Computed values

Formula, Symmetry, System, Theory, Remark, Result
single Rh adatom on Rh(111) with 25% of the surface-layer atoms replaced by Sn, -, -, DFT (PBEsol), the added element's arrangement is assumed, "closest Rh separation at the diffusion saddle point (lowest-barrier hop) 2.36 Å; adatom height at the transition state of the easiest hop, relative to the clean surface's outermost atom 1.63 Å; Bader charge at the transition state of the lowest-barrier hop -0.15 e; abs(ms) of the adatom from Hirshfeld partitioning, saddle point of the lowest-barrier hop 0.00 μB"
bcc calcium, -, cell and coordinates from the r²SCAN meta-GGA, r²SCAN + Boltzmann transport with a constant mean free path, not checked against measurements; the lattice has imaginary phonons at 295 K in one or more functionals, "transverse orbital magnetoresistance Δρ/ρ at Bλ = 100 T nm (averaged over three axes) 2.8 %; transverse orbital magnetoresistance Δρ/ρ at Bλ = 1000 T nm (averaged over three axes) 51 %; longitudinal orbital MR (three-axis average, field × mean free path = 100 T nm) 2.3 %; longitudinal orbital MR (three-axis average, field × mean free path = 1000 T nm) 42 %"
NiCp2 adsorbed on bare Ru(0001), -, "coverage 0.99 per nm², intact", rev-vdW-DF2, "the same calculation in r2SCAN+rVV10 missed its lab check; partly dissociated, with a bond stretched by over 18%", adsorbate binding energy Eb (more negative = stronger binding) -3.85 eV
C, Fd-3m, "Ge migration by the vacancy mechanism, path: the lowest for long-range travel, on C's site, paired with a vacancy of C, charge -2", DFT (PBEsol), the same calculation in r2SCAN missed its lab check, "lowest principal component of the activation elastic dipole tensor, transition state minus the orientation average of the ground state (positive if the crystal expands) -22.5 eV; middle eigenvalue of ΔP = P_saddle − ⟨P_ground state⟩, with ⟨ ⟩ the average over orientations (positive for lattice expansion) 23.5 eV; largest principal value of the saddle-point elastic dipole tensor relative to the orientationally averaged ground-state dipole tensor (positive for lattice expansion) 43.4 eV"